Computed values

Q: What does r²SCAN, of the electrons alone, at long wavelengths give for tetragonal TiZnLi2O4 (I-4, no. 82)?
A: The real part of the refractive index is 1.861 and the Δn is 0.073.

Q: What does r²SCAN, of the electrons alone, at long wavelengths give for Lu2MoO6 (C2/c)?
A: The real part of the refractive index is 2.144 and the Δn is 0.088.

Task: estimate the r²SCAN, of the electrons alone, at long wavelengths result for hexagonal barium molybdate (P-6, no. 174).
Answer: real part of the refractive index 1.859 and Δn 0.372

Q: What does r²SCAN, of the electrons alone, at long wavelengths give for trigonal PbAs2O6 (P-31m, no. 162)?
A: The real part of the refractive index is 2.030 and the Δn is 0.001.
Experimentally, it has a refractive index of 2.2 (at 589 nm).

Q: What does PBEsol, of the electrons alone, at long wavelengths give for rhombohedral scandium(III) selenide (R-3, no. 148)?
A: The real part of the refractive index is 3.216 and the Δn is 0.110.

Task: estimate the r²SCAN, of the electrons alone, at long wavelengths result for orthorhombic NaKS (Pnma, no. 62).
Answer: real part of the refractive index 1.823 and Δn 0.014

Q: What does r²SCAN, of the electrons alone, at long wavelengths give for orthorhombic Sc2Ba2O5 (Pbam, no. 55)?
A: The real part of the refractive index is 2.030 and the Δn is 0.023.

Task: estimate the r²SCAN, of the electrons alone, at long wavelengths result for CsCu2I3 (Cmcm).
Answer: real part of the refractive index 1.998 and Δn 0.111

Q: What does r²SCAN, of the electrons alone, at long wavelengths give for tetragonal TiCa2O4 (P42/ncm, no. 138)?
A: The real part of the refractive index is 2.135 and the Δn is 0.054.

Q: What does r²SCAN, of the electrons alone, at long wavelengths give for MgCdSnSe4 (Pnma)?
A: The real part of the refractive index is 2.657 and the Δn is 0.222.

Q: What does r²SCAN, of the electrons alone, at long wavelengths give for triclinic WNbKO6 (P1, no. 1)?
A: The real part of the refractive index is 2.072 and the Δn is 0.084.

Task: estimate the r²SCAN, of the electrons alone, at long wavelengths result for orthorhombic zirconia (Pbcm, no. 57).
Answer: real part of the refractive index 2.284 and Δn 0.152
When ZrO2 (baddeleyite, P21/c) is measured, the size of the birefringence is 0.07 (single crystal, at 589 nm). When ZrO2 (phase not stated) is measured, the refractive index is 2.1 (at 633 nm).

Q: What does r²SCAN, of the electrons alone, at long wavelengths give for monoclinic W3Sr2Rb2O12 (C2, no. 5)?
A: The real part of the refractive index is 1.538 and the Δn is 0.022.

Q: What does r²SCAN, of the electrons alone, at long wavelengths give for cubic La3Sb5O12 (I-43m, no. 217)?
A: The real part of the refractive index is 2.115 and the Δn is 0.000.

Task: estimate the r²SCAN, of the electrons alone, at long wavelengths result for orthorhombic lead fluoroberyllate (Pnma, no. 62).
Answer: real part of the refractive index 1.653 and Δn 0.033
In experiments on PbBeF4 (phase not stated), the refractive index is 1.612 (at 589 nm, least principal value).

Task: estimate the r²SCAN, of the electrons alone, at long wavelengths result for CsV3O6(TeO3)2 (P63).
Answer: real part of the refractive index 2.140 and Δn 0.184